amorphous InGaZnO4, O atom (of a hydroxyl; neighbours In at 2.18 Å (which has 5 O), In at 2.23 Å (6 O), In at 2.52 Å (6 O); H at 0.970 Å; 0.97 Å from the defect) at interstitial H (charge +1; as a hydroxyl; nearest metals In at 2.6 Å, In at 2.6 Å, In at 2.8 Å, Ga at 3.3 Å and In at 3.3 Å), 1 eV broadening, energy scale calibrated to ZnO's measured peak by r2SCAN with half a core hole (remark: such values missed their lab check; a learned potential made the glass) -> O K-edge absorption onset at a cross section of 0.25 Mb 533.57 eV, O K-edge XAS intensity-weighted average energy (IWAE, 528–548 eV) 539.90 eV, energy of the 1st of 4 peaks in the oxygen K-edge X-ray absorption spectrum 536.1 eV, O K-edge absorption peak energy (2nd of 4 peaks) 539.6 eV, O K-edge XANES peak position (peak 3 of 4) 543.3 eV, O K-edge XANES peak energy (peak 4 of 4) 546.1 eV